Calculated properties

La2AlGaO6 in R-3 was studied in LDA (remark: doubtful: it includes the strain energy of another functional's geometry), where its LaGaO3–LaAlO3 mixing energy (R-3c endmembers as reference) equals 3.779 meV/atom.